| Compound | Symmetry | Case | Functional | Remark | Result |
|---|---|---|---|---|---|
| tetragonal Nb4Si4Bi3Sb | I4mm | - | r²SCAN | - | energy of formation -0.27 eV/atom |
| ZrMoSi4C6 | Pmm2 | neutral C-on-Si antisite (site 3 of 4), 48-atom cell | r2SCAN+SOC | - | density of states within about 0.4 eV of the Fermi level 0.198 states/eV per atom |
| tetragonal La-Pt-Zn compound LaPt2Zn2 | P4/mmm | - | SOGGA | - | density of states within about 0.4 eV of the Fermi level 0.477 states/eV per atom |
| trigonal Co-Cu-In compound CoCu3In6 | P3m1 | - | r²SCAN | - | lattice constant a 4.478 Å; lattice constant c 10.68 Å; density 8.401 g/cm³; mean distance to the nearest neighbour 2.642 Å; shortest distance between two atoms 2.570 Å |
| rhombohedral Y8Pt3PSe4 | R-3m | V(Y)⁰ (next to 1 P, 2 Pt and 3 Se), 32-atom host supercell, chemical potentials taken from the elemental phases | r2SCAN-L | doubtful: it includes the strain energy of another functional's geometry | defect formation energy 2.61 eV |
| orthorhombic Pd3S (palladium sulfide) | Cmcm | Cd(Pd) (10-fold site), sublattice concentration 1/24 | TM | doubtful: it includes the strain energy of another functional's geometry | substitution energy 0.28 eV |
| rhombohedral CaScSe2 (calcium scandium selenide) | R-3m | (10-10) surface plane, d_slab = 5.7 Å | r2SCAN+SOC | - | work function 3.38 eV |
| monoclinic YHOSe | P2_1/m | (1 0 0) surface plane, d_slab = 15.4 Å | r²SCAN | - | calculated band gap 2.61 eV |
| TlSe-type In0.5Ga0.5Te | - | Mg(Ga), sublattice concentration 1/8 | r²SCAN | - | lattice constant a 8.411 Å; lattice constant c 6.877 Å; mean distance from the doped site to its 4 nearest neighbours 2.795 Å; change in volume per atom -1.780 % |
| tetragonal AgHg2GaSe4 (silver mercury gallium selenide) | I-42m | In(Hg), sublattice concentration 1/8 | N12 | - | substitution energy -0.23 eV |
| orthorhombic TiW2NbO8 (titanium tungsten niobium oxide) | Cmmm | - | GGA-PBEsol | - | density of states within about 0.4 eV of the Fermi level 0.410 states/eV per atom; shear modulus (Hill average) 114.5 GPa; Young's modulus (Hill average) 301.4 GPa; Poisson's ratio (Hill average) 0.316; longitudinal speed of sound in a polycrystal 7.303 km/s; transverse speed of sound in a polycrystal 3.789 km/s |
| tetragonal V-Ga-Al compound V5GaAl2 | I4/mmm | (1 0 0) surface plane, d_slab = 9.1 Å | PET-OMat-S (machine-learned potential) | - | surface energy 1.89 J/m2 |
| ZrIrGa5 | P4/mmm | Ta substituting for Zr, 1 in 4 | OFR2 | - | density of states within about 0.4 eV of the Fermi level 0.391 states/eV per atom |
| tetragonal Hf2VC3 (hafnium vanadium carbide) | I4/mmm | (1 1 0) surface plane, d_slab = 6.7 Å | HSE12s+SOC | - | density of states within about 0.2 eV of the Fermi level 0.230 states/eV per atom |
| C38-type MnAlGe | - | Fe(Al), sublattice concentration 1/8 | HSEsol | - | density of states within about 0.4 eV of the Fermi level 0.327 states/eV per atom; spin polarisation near the Fermi level -30.77 %; net spin moment of the cell 29.07 μB; largest spin moment on one atom 3.521 μB |
| rhombohedral Mo3N2 (molybdenum nitride) | R-3c | (10-11) surface plane, d_slab = 6.2 Å | HSE | - | calculated band gap 0.00 eV |